Calculated properties

| compound | symmetry | system | theory | remark | result |
|---|---|---|---|---|---|
| gas-phase protolysis Ir(C2H4)2Cp + CH3OH → Ir(C2H4)2(CH3O) + CpH | - | - | transition-state theory with Eckart tunneling on r2SCAN-D4//ωB97X-D3(BJ) | the same calculation in ωB97M-V missed its lab check on rates | log10 of the rate constant in cm³ molecule⁻¹ s⁻¹ (100 °C, high-pressure limit) -32.7; log10 of the rate constant in cm³ molecule⁻¹ s⁻¹ (200 °C, high-pressure limit) -27.5; log10 of the rate constant in cm³ molecule⁻¹ s⁻¹ (300 °C, high-pressure limit) -24.2; log10 of the rate constant in cm³ molecule⁻¹ s⁻¹ (400 °C, high-pressure limit) -22.4 |
| bare molybdenum(110) | - | reaction MoO2Cl2 → MoO2Cl* + Cl* at a full inhibitor layer of 1,3-dimethylimidazol-2-ylidene (bound by IMe → C5H7N2* + ½ H2; 2.6 per nm²), less one molecule per cell,, surface cell area 1.54 nm², p = 10 Pa | transition-state theory on rev-vdW-DF2//r2SCAN+rVV10 | not checked against measurements; a structure isn't fully relaxed; from a constrained structure, not a true saddle; its electronic state is in doubt; the product can fall back, so it assumes a further step that takes 1 s; with estimated vibrations | log10 of the net rate per site in s⁻¹, ignoring competing reactions (250 °C) -6.0; log10 of the net rate per site in s⁻¹, ignoring competing reactions (400 °C) -4.7; log10 of the net rate per site in s⁻¹, ignoring competing reactions (550 °C) -3.8 |
| SiO2 on Si(001) under 1.5% biaxial tension | - | O atom (bonded to 2 Si at 1.61 to 1.68 Å with an angle of 131°; 3.1 Å from the defect's centre; 1.4 Å into the amorphous SiO2 from the interface) at a Si dangling bond (backed by three Si, a centre of the Pb family) (charge -1; 0.7 Å into the Si from the interface) in a stack | r2SCAN ΔSCF on HSE06 geometries | atoms' shifts narrowly missed their lab check; one small model of the interface | core-level O 1s binding-energy shift (relative to the mean line inside the amorphous SiO2 without the defect) -1.57 eV |
| AlAs | F-43m | Mn on Al's site at the antiphase boundary on (110), after sliding sideways from the ideal structure, charge -1 | DFT (r2SCAN) | - | distance from Mn to its nearest atom (on the site nearest the fault plane) 2.486 Å; distance from Mn to its nearest atom (far from the fault) 2.505 Å |
| Mo-for-Ta substitution in amorphous TaC | - | site average | RPBE on r2SCAN geometries | not checked against measurements; a learned potential made the glass | substitution energy (against bulk Mo and bulk Ta) 0.81 eV |
| the gas-phase dissociative electron attachment e⁻ + GeF4(PH3) → GeF3(PH3) + F⁻ | - | - | B2GP-PLYP-D3(BJ)//ωB97X-D3(BJ) | not checked against measurements | thermochemical threshold energy at 0 K 1.75 eV |
| HfZrO4 | Pc | interstitial H next to interstitial O, polar orthorhombic phase, Hf and Zr in alternate (001) planes, charge -1, on the O site with 2 Hf at 2.04 to 2.14 Å and 1 Zr at 2.17 Å, atom: O with 2 Hf at 2.05 to 2.07 Å, 1 Zr at 2.18 Å and 5 O at 2.35 to 2.65 Å, part of the defect | r2SCAN ΔSCF | such values missed their lab check | core-level O 1s binding-energy shift (relative to the mean over O's sites in the perfect crystal) -0.92 eV; initial-state part of the O 1s shift (relative to the mean over O's sites in the perfect crystal) -0.91 eV; final-state (screening) part of the O 1s shift (relative to the mean over O's sites in the perfect crystal) -0.01 eV |
| one Rh atom on free-standing monolayer 1T-PtSe2 with two Se vacancies, one in each face and as close as they can be | - | where it lands, in a periodic sheet of 46 atoms | r2SCAN+rVV10 | - | highest filled level relative to the vacuum (on the atom's side) -5.55 eV; lowest empty level relative to the vacuum (on the atom's side) -4.81 eV |